At the hybrid DFT (HSE06) level, BaMnO₂Se (Cmcm, no. 63) shows a calculated least direct gap of 1.30 eV.
At the hybrid DFT (HSE06) level, C30H34 (P-1) shows a calculated least direct gap of 2.25 eV and a calculated band gap with spin-orbit coupling of 2.22 eV.